Relaxed structures from a DFT study of Be on Ga's site next to Te on Sb's site in GaSb (F-43m)

They can include metastable forms, forms that only their symmetry keeps from distorting, and reference structures, such as a clean host or a free molecule. Many lattices were held, and may come from another functional. Learned potentials proposed many of the starting structures, and made any amorphous part.

A supercell with the defect (1 Be, 31 Ga, 31 Sb and 1 Te atoms), relaxed in r2SCAN:
64
Lattice="0.0002 0 -12.2639 12.2651 0 -0.0002 0 -12.2653 0" pbc="T T T"
Sb 1.549 -10.759 -10.723
Sb 7.669 -10.721 -10.727
Sb 4.598 -7.665 -10.732
Sb 10.721 -7.669 -10.728
Sb 1.532 -4.59 -10.722
Sb 7.665 -4.598 -10.732
Sb 4.59 -1.532 -10.722
Sb 10.758 -1.55 -10.723
Ga 0.042 -9.174 -9.223
Ga 6.118 -9.203 -9.194
Ga 3.063 -6.132 -9.2
Ga 9.203 -6.118 -9.194
Ga 6.131 -3.063 -9.2
Ga 0.034 -3.045 -9.151
Ga 3.046 -0.034 -9.151
Ga 9.174 -0.042 -9.223
Sb 4.596 -10.739 -7.658
Sb 7.669 -7.669 -7.676
Sb 4.59 -4.591 -7.662
Sb 10.738 -4.596 -7.659
Te 10.821 -10.822 -7.576
Sb 1.549 -7.674 -7.639
Sb 7.673 -1.55 -7.639
Sb 1.442 -1.442 -7.583
Ga 3.032 -3.033 -6.159
Ga 3.045 -9.245 -6.098
Ga 9.174 -9.174 -6.09
Ga 0.005 -6.127 -6.127
Ga 6.13 -6.13 -6.124
Ga 9.245 -3.045 -6.098
Be 0.038 -0.037 -6.094
Ga 6.126 -0.005 -6.127
Sb 1.442 -10.814 -4.69
Sb 10.814 -1.442 -4.69
Sb 7.674 -10.759 -4.583
Sb 4.59 -7.675 -4.6
Sb 10.758 -7.674 -4.583
Sb 1.533 -4.587 -4.599
Sb 7.675 -4.59 -4.6
Sb 4.586 -1.534 -4.599
Ga 3.032 -12.239 -3.1
Ga 0.034 -9.245 -3.087
Ga 6.131 -9.198 -3.069
Ga 3.062 -6.129 -3.07
Ga 9.197 -6.132 -3.069
Ga 6.129 -3.062 -3.07
Ga 12.238 -3.033 -3.1
Ga 9.246 -0.034 -3.087
Sb 4.59 -10.736 -1.542
Sb 10.739 -10.739 -1.537
Sb 1.532 -7.675 -1.542
Sb 7.665 -7.665 -1.535
Sb 4.597 -4.597 -1.535
Sb 10.735 -4.591 -1.542
Sb 1.533 -1.534 -1.546
Sb 7.675 -1.532 -1.543
Ga 3.063 -9.198 -0.001
Ga 9.203 -9.203 -0.014
Ga 0.008 -6.13 -0.003
Ga 6.129 -6.129 -0.004
Ga 3.062 -3.062 -0.004
Ga 9.197 -3.063 -0.001
Ga 0.005 -0.005 -0.006
Ga 6.13 -0.007 -0.003

A supercell with the defect (1 Be, 31 Ga, 31 Sb and 1 Te atoms), relaxed in HSE06:
64
Lattice="0.0002 0 -12.2639 12.2651 0 -0.0002 0 -12.2653 0" pbc="T T T"
Sb 1.549 -10.758 -10.723
Sb 7.67 -10.721 -10.727
Sb 4.598 -7.666 -10.732
Sb 10.72 -7.67 -10.727
Sb 1.531 -4.589 -10.721
Sb 7.665 -4.599 -10.732
Sb 4.589 -1.531 -10.721
Sb 10.758 -1.549 -10.723
Ga 0.043 -9.175 -9.222
Ga 6.119 -9.204 -9.193
Ga 3.064 -6.132 -9.199
Ga 9.204 -6.119 -9.193
Ga 6.132 -3.064 -9.199
Ga 9.175 -0.043 -9.222
Ga 0.035 -3.043 -9.149
Ga 3.043 -0.035 -9.149
Sb 4.594 -10.739 -7.658
Sb 7.669 -7.67 -7.677
Sb 4.589 -4.59 -7.661
Sb 10.738 -4.595 -7.659
Te 10.823 -10.824 -7.574
Sb 1.548 -7.674 -7.639
Sb 7.674 -1.549 -7.639
Sb 1.436 -1.437 -7.578
Ga 3.03 -3.03 -6.158
Ga 3.043 -9.248 -6.097
Ga 9.175 -9.175 -6.089
Ga 0.005 -6.126 -6.127
Ga 6.13 -6.13 -6.124
Ga 9.248 -3.043 -6.097
Be 0.035 -0.034 -6.097
Ga 6.126 -0.005 -6.127
Sb 1.436 -10.819 -4.696
Sb 10.819 -1.437 -4.696
Sb 7.674 -10.759 -4.584
Sb 4.589 -7.676 -4.601
Sb 10.758 -7.674 -4.584
Sb 1.533 -4.587 -4.599
Sb 7.676 -4.589 -4.601
Sb 4.586 -1.534 -4.599
Ga 3.03 -12.239 -3.102
Ga 0.035 -9.248 -3.089
Ga 6.132 -9.198 -3.068
Ga 3.063 -6.129 -3.07
Ga 9.198 -6.132 -3.068
Ga 6.129 -3.062 -3.07
Ga 12.239 -3.03 -3.102
Ga 9.248 -0.035 -3.089
Sb 4.589 -10.737 -1.543
Sb 10.738 -10.739 -1.538
Sb 1.531 -7.676 -1.543
Sb 7.665 -7.666 -1.534
Sb 4.597 -4.598 -1.535
Sb 10.736 -4.59 -1.543
Sb 1.533 -1.534 -1.546
Sb 7.676 -1.531 -1.544
Ga 3.064 -9.198 -0.001
Ga 9.204 -9.204 -0.014
Ga 0.008 -6.13 -0.003
Ga 6.13 -6.13 -0.003
Ga 3.062 -3.062 -0.003
Ga 9.198 -3.064 -0.001
Ga 0.005 -0.005 -0.006
Ga 6.13 -0.008 -0.002

A supercell with the defect (1 Be, 31 Ga, 31 Sb and 1 Te atoms), relaxed in PBEsol:
64
Lattice="0.0002 0 -12.2639 12.2651 0 -0.0002 0 -12.2653 0" pbc="T T T"
Sb 1.551 -10.76 -10.722
Sb 7.67 -10.72 -10.727
Sb 4.597 -7.665 -10.733
Sb 10.72 -7.67 -10.727
Sb 1.531 -4.588 -10.722
Sb 7.664 -4.598 -10.733
Sb 10.759 -1.551 -10.722
Sb 4.588 -1.531 -10.722
Ga 0.041 -9.178 -9.219
Ga 6.118 -9.203 -9.193
Ga 3.062 -6.133 -9.2
Ga 9.203 -6.118 -9.194
Ga 6.132 -3.062 -9.2
Ga 9.178 -0.042 -9.219
Ga 0.035 -3.045 -9.148
Ga 3.045 -0.035 -9.148
Sb 4.596 -10.74 -7.657
Sb 7.669 -7.67 -7.677
Sb 4.589 -4.59 -7.663
Sb 10.739 -4.596 -7.658
Te 10.831 -10.833 -7.566
Sb 1.55 -7.675 -7.638
Sb 7.675 -1.551 -7.638
Sb 1.434 -1.435 -7.579
Ga 3.03 -3.03 -6.161
Ga 3.045 -9.248 -6.096
Ga 9.177 -9.178 -6.091
Ga 0.006 -6.128 -6.126
Ga 6.13 -6.13 -6.124
Ga 9.248 -3.045 -6.097
Be 0.033 -0.033 -6.099
Ga 6.128 -0.006 -6.125
Sb 1.434 -10.818 -4.698
Sb 10.818 -1.435 -4.698
Sb 7.675 -10.76 -4.582
Sb 4.588 -7.675 -4.601
Sb 10.759 -7.675 -4.582
Sb 1.532 -4.585 -4.6
Sb 7.675 -4.588 -4.601
Sb 4.584 -1.533 -4.6
Ga 3.03 -12.237 -3.102
Ga 0.036 -9.248 -3.087
Ga 6.132 -9.198 -3.07
Ga 3.061 -6.128 -3.071
Ga 9.197 -6.133 -3.07
Ga 6.128 -3.061 -3.071
Ga 12.236 -3.03 -3.102
Ga 9.249 -0.035 -3.087
Sb 4.589 -10.735 -1.543
Sb 10.74 -10.74 -1.537
Sb 1.531 -7.675 -1.544
Sb 7.664 -7.665 -1.535
Sb 4.596 -4.596 -1.536
Sb 10.734 -4.59 -1.544
Sb 1.532 -1.533 -1.548
Sb 7.675 -1.531 -1.545
Ga 3.062 -9.198 0
Ga 9.203 -9.203 -0.015
Ga 0.008 -6.13 -0.002
Ga 6.129 -6.129 -0.004
Ga 3.061 -3.061 -0.004
Ga 9.197 -3.062 -0.001
Ga 0.006 -0.006 -0.004
Ga 6.131 -0.007 -0.002

A supercell with the defect (1 Be, 31 Ga, 31 Sb and 1 Te atoms), relaxed in RPBE:
64
Lattice="0.0002 0 -12.2639 12.2651 0 -0.0002 0 -12.2653 0" pbc="T T T"
Sb 1.552 -10.762 -10.72
Sb 7.672 -10.72 -10.725
Sb 4.597 -7.665 -10.733
Sb 10.72 -7.671 -10.726
Sb 1.531 -4.588 -10.72
Sb 7.664 -4.598 -10.733
Sb 10.761 -1.552 -10.721
Sb 4.587 -1.531 -10.72
Ga 0.041 -9.18 -9.217
Ga 6.118 -9.203 -9.194
Ga 3.061 -6.134 -9.199
Ga 9.203 -6.117 -9.194
Ga 6.133 -3.061 -9.199
Ga 9.18 -0.041 -9.217
Ga 0.039 -3.042 -9.143
Ga 3.043 -0.039 -9.143
Sb 4.596 -10.74 -7.658
Sb 7.671 -7.671 -7.677
Sb 4.587 -4.587 -7.663
Sb 10.739 -4.597 -7.658
Te 10.838 -10.839 -7.559
Sb 1.551 -7.677 -7.636
Sb 7.676 -1.552 -7.636
Sb 1.423 -1.423 -7.567
Ga 3.025 -3.026 -6.163
Ga 3.042 -9.253 -6.093
Ga 9.18 -9.18 -6.091
Ga 0.006 -6.128 -6.126
Ga 6.129 -6.129 -6.126
Ga 9.253 -3.042 -6.093
Be 0.027 -0.027 -6.105
Ga 6.128 -0.006 -6.126
Sb 1.423 -10.83 -4.709
Sb 10.83 -1.423 -4.71
Sb 7.676 -10.762 -4.58
Sb 4.587 -7.677 -4.602
Sb 10.761 -7.677 -4.581
Sb 1.533 -4.584 -4.599
Sb 7.676 -4.588 -4.601
Sb 4.583 -1.533 -4.599
Ga 3.025 -12.234 -3.107
Ga 0.039 -9.253 -3.09
Ga 6.133 -9.198 -3.071
Ga 3.061 -6.128 -3.071
Ga 9.198 -6.134 -3.071
Ga 6.128 -3.061 -3.071
Ga 12.234 -3.026 -3.107
Ga 9.254 -0.039 -3.09
Sb 4.587 -10.735 -1.546
Sb 10.739 -10.739 -1.536
Sb 1.531 -7.677 -1.545
Sb 7.664 -7.665 -1.535
Sb 4.597 -4.597 -1.536
Sb 10.734 -4.587 -1.546
Sb 1.533 -1.533 -1.549
Sb 7.676 -1.53 -1.545
Ga 3.061 -9.198 0.001
Ga 9.203 -9.203 -0.015
Ga 0.006 -6.129 -0.003
Ga 6.129 -6.129 -0.004
Ga 3.061 -3.061 -0.004
Ga 9.198 -3.061 0
Ga 0.006 -0.006 -0.005
Ga 6.13 -0.006 -0.003
